Rh3Sn/Rh(111) at −1% strain, 180 °C, 100 Pa
functional: RPBE
remark: counted from water less hydrogen
energy of adsorbed O: 1.03 eV

Pt/Rh(111) at −2% strain, 250 °C, 10000 Pa
functional: VASP (RPBE)
remark: counted from water less hydrogen
energy of adsorbed O: 2.11 eV

Pt overlayer on Ru(0001) at a temperature of 300 °C and a pressure of 10000 Pa
functional: RPBE
remark: counted from water less hydrogen
energy of adsorbed O: 2.26 eV

(0001) facet of Ru (200 °C, 100 Pa)
functional: VASP (RPBE)
remark: counted from water less hydrogen
energy of adsorbed O: -0.21 eV